formula  system  method  remark  result
OH-terminated α-cristobalite SiO2(101) (4.9 single silanols/nm²)  etch step (*O)2SiF2 + HF(g) → (*O)SiF3 + *OH (HF breaking the Si-O back bond, with a neighbouring group of the surface as the proton's relay; once the site has reacted with 1 HF), surface unit cell of 1.63 nm²  transition-state theory on rev-vdW-DF2//r²SCAN+rVV10  r2SCAN+rVV10 missed its lab check on barriers  log10 of the gas-surface reaction rate per open site in s⁻¹ at 1 Torr and 25 °C, gas phase as the initial state -17.2; log10 of the gas-surface reaction rate per open site in s⁻¹ at 1 Torr and 250 °C, gas phase as the initial state -9.4; log10 of the gas-surface reaction rate per open site in s⁻¹ at 1 Torr and 600 °C, gas phase as the initial state -5.3; log10 of the rate constant (s⁻¹) from the adsorbed state at 25 °C -15.1; log10 of the rate constant (s⁻¹) from the adsorbed state at 250 °C -3.8; log10 of the rate constant (s⁻¹) from the adsorbed state at 600 °C 2.2
otherwise H-passivated Ge(110) surface  reaction SiH3Cl(g) → SiH2Cl* + H* (dissociative adsorption) at two bonded surface atoms (bare Ge and bare Ge), surface cell area 1.36 nm²  transition-state theory on RPBE//r²SCAN+rVV10  r2SCAN+rVV10 missed its lab check on barriers  common logarithm of the barrier-crossing frequency per free site, in s⁻¹, from the gas at 1 Torr and 300 °C -7.3; common logarithm of the barrier-crossing frequency per free site, in s⁻¹, from the gas at 1 Torr and 400 °C -6.0; common logarithm of the barrier-crossing frequency per free site, in s⁻¹, from the gas at 1 Torr and 500 °C -5.0
Si0.5Ge0.5(100)(2×1) with one H per dimer atom  etch step (*Si)2GeF2 + HF(g) → (*Si)GeF3 + *SiH (HF breaking the Ge-Si back bond; once the site has reacted with 1 HF), 1.22 nm² cell, Ge site starting with 1.74 and 1.76 Å bonds to F and 2.39 and 2.39 Å bonds to Si  transition-state theory on RPBE//r²SCAN+rVV10  r2SCAN+rVV10 missed its lab check on barriers; one random arrangement of the alloy  log10 of the gas-surface reaction rate per open site in s⁻¹ at 1 Torr and 25 °C, gas phase as the initial state -25.5; log10 of the gas-surface reaction rate per open site in s⁻¹ at 1 Torr and 250 °C, gas phase as the initial state -13.3; log10 of the gas-surface reaction rate per open site in s⁻¹ at 1 Torr and 600 °C, gas phase as the initial state -6.7
Si(100)-(2×1), with one H on each dimer atom  etch step (*Si)2SiBr2 + HBr(g) → (*Si)SiBr3 + *SiH (HBr breaking the Si-Si back bond; once the site has reacted with 1 HBr), 1.18 nm² cell  transition-state theory on RPBE//r²SCAN+rVV10  r2SCAN+rVV10 missed its lab check on barriers  log10 of the elementary-step rate per free surface site in s⁻¹ from the gas at p = 1 Torr and T = 25 °C -26.7; log10 of the elementary-step rate per free surface site in s⁻¹ from the gas at p = 1 Torr and T = 250 °C -14.0; log10 of the elementary-step rate per free surface site in s⁻¹ from the gas at p = 1 Torr and T = 600 °C -7.1
AlN(0001), with OH on three in four of the top Al atoms and H2O on the rest  etch step *Al + *OH + HBr(g) → *Al-Br + H2O(g) (HBr turning OH into H2O), 1.00 nm² cell  transition-state theory on RPBE//r²SCAN+rVV10  not checked against measurements; a higher saddle may lie on the way; other bonds change too; the polar slab has an unscreened field; the products lie above the transition state; the saddle covers only a later part of the step; the saddle may be that of another motion; the surface is metastable, as it has a lower form  log10 of the elementary-step rate per free surface site in s⁻¹ from the gas at p = 1 Torr and T = 250 °C -1.6; log10 of the elementary-step rate per free surface site in s⁻¹ from the gas at p = 1 Torr and T = 600 °C -0.5; log (base 10) of the forward rate constant in 1/s at 25 °C, with the barrier measured from the start of the path 4.2; log (base 10) of the forward rate constant in 1/s at 250 °C, with the barrier measured from the start of the path 7.6
4H-SiC(0001) surface with each topmost Si atom terminated by one H atom  etch step (*C)3SiF + HF(g) → (*C)2SiF2 + *CH (HF breaking the Si-C back bond), 0.98 nm² supercell  transition-state theory on rev-vdW-DF2//r²SCAN+rVV10  r2SCAN+rVV10 missed its lab check on barriers; on the hexagonally stacked one of this polytype's two terraces  log10 of the elementary-step rate per free surface site in s⁻¹ from the gas at p = 1 Torr and T = 25 °C -35.4; log10 of the elementary-step rate per free surface site in s⁻¹ from the gas at p = 1 Torr and T = 250 °C -19.2; log10 of the elementary-step rate per free surface site in s⁻¹ from the gas at p = 1 Torr and T = 600 °C -10.5; log10 of the rate constant in s⁻¹ for reaction from the adsorbed state at 25 °C -29.6; log10 of the rate constant in s⁻¹ for reaction from the adsorbed state at 250 °C -12.2
clean Si0.75Ge0.25(001)-2×1, strained to the lattice of Si (−1.0%)  reaction Si2H6(g) → Si2H5* + H* (dissociative adsorption) at the two atoms of one dimer (bare Si and bare Si), 2.36 nm² cell  transition-state theory on r²SCAN+rVV10  this method missed its lab check on barriers; one random arrangement of the alloy  common logarithm of the barrier-crossing frequency per free site, in s⁻¹, from the gas at 1 Torr and 400 °C 3.8; common logarithm of the barrier-crossing frequency per free site, in s⁻¹, from the gas at 1 Torr and 600 °C 3.2; common logarithm of the barrier-crossing frequency per free site, in s⁻¹, from the gas at 1 Torr and 800 °C 2.9; common logarithm of the barrier-crossing frequency per free site, in s⁻¹, from the gas at 1 Torr and 1000 °C 2.7; log10 of the rate constant in s⁻¹ from the adsorbed state at 400 °C 10.5; log10 of the rate constant in s⁻¹ from the adsorbed state at 600 °C 10.7
clean Si(001)-(2×1) with one Sb substituted at the closest like top-layer site that is not bonded to the reaction site  reaction AsH3(g) → AsH2* + H* (dissociative adsorption) at the two atoms of one dimer (bare Si and bare Si), surface cell area 2.36 nm²  transition-state theory on HSE06-D3(BJ)//r²SCAN+rVV10  r2SCAN+rVV10 missed its lab check on barriers  common logarithm of the barrier-crossing frequency per free site, in s⁻¹, from the gas at 1 Torr and 1000 °C 4.5; log10 of the rate constant in s⁻¹ from the adsorbed state at 400 °C 8.5; log10 of the rate constant in s⁻¹ from the adsorbed state at 600 °C 9.5; log10 of the rate constant in s⁻¹ from the adsorbed state at 800 °C 10.1; log10 of the rate constant in s⁻¹ from the adsorbed state at 1000 °C 10.5